r²SCAN with HSE06 band edges gives Si on Ti's site in TiSiO4 [F-43m] (in the growth that favours it most) a formation energy with Fermi level in mid gap of -0.01 eV.
r²SCAN+rVV10 with HSE06 band edges predicts that a Tb atom occupying a Zn lattice site in Se3TeZn4 [P-43m, No. 215] (at the chemical potential limit most favorable to the defect) has a formation energy with Fermi level at valence band top (charge +1) of 0.28 eV, a formation energy with Fermi level at valence band top (charge 0) of 2.38 eV and a formation energy with Fermi level at valence band top (charge -1) of 4.63 eV.
r²SCAN with HSE06 band edges predicts that Al on Si's site in SiB3 [Imma] (site 8h at 0 0.15 0.0) (remark: further charges may be stable) has an emission width at 300 K (hole capture at charge -1) of 0.32 eV.
r²SCAN gives a neutral Fe monovacancy in FeS6Ta3 [P6322, No. 182] (under iron-rich conditions) a defect formation energy of 0.6 eV.
r²SCAN with HSE06 band edges gives a Cl atom occupying an O lattice site in K2NiF4-type calcium orthosilicate (crystallographic site 4e, x/a = 0, y/b = 0, z/c = 0.16) a transition level above valence band (+1/0) of 6.09 eV and a transition level below conduction band (+1/0) of 0.04 eV.
HSE06 predicts that an O monovacancy in strontium gallium tantalate (Sr2GaTaO6) [I4/m, No. 87] (crystallographic site 4e, x/a = 0, y/b = 0, z/c = 0.25) (remark: further charges may be stable) has a transition level above valence band (+2/0) of 3.52 eV, a transition level below conduction band (+2/0) of 2.15 eV, a transition level above valence band (0/-1) of 4.82 eV, a transition level below conduction band (0/-1) of 0.85 eV, a transition level above valence band (-1/-2) of 5.08 eV and a transition level below conduction band (-1/-2) of 0.59 eV.
DD-RSH-CAM gives Cr on Al's site in YAG (Y3Al5O12) [Ia-3d] (site 16a at 0 0 0) an emission width at 300 K (electron capture at charge +1) of 0.77 eV.
r²SCAN+rVV10 on a learned potential's paths predicts that In vacancy migration in zinc-blende indium monoantimonide (ion charge: 3, path: the easiest) has a migration barrier of 1.37 eV.
HSE06 predicts that the CaCrF7Sr (100) surface [Pnma, No. 62] (terminated by F over CaF4, from the bulk band edges) has an electron affinity of 2.6 eV.
HSE06 predicts that the InMg2O6Ta (11-20) surface [R3, No. 146] (terminated by O over 2 O, from the bulk band edges) has an electron affinity of 2.5 eV.
PBE0 predicts that Sr on Hf's site next to Ta on Hf's site in HfO2 [Pca21] (remark: Sr_Hf–Ta_Hf(-7) may not be converged; some electrons of Sr_Hf–Ta_Hf(-7) may be the host's own; some electrons of Ta_Hf(-5) may be the host's own; Ta_Hf(-5) may not be converged) has a binding energy (positive if they attract) (Sr_Hf(-2) + Ta_Hf(-5) → Sr_Hf–Ta_Hf(-7)) of -1.16 eV.
r²SCAN gives the dilute limit of P doping in Ge3SiTi4 [P21/m, No. 11] (remark: it replaces Ge) a heat of solution at saturation of 0.43 eV and a change of volume of -4.5 Å³ per solute atom.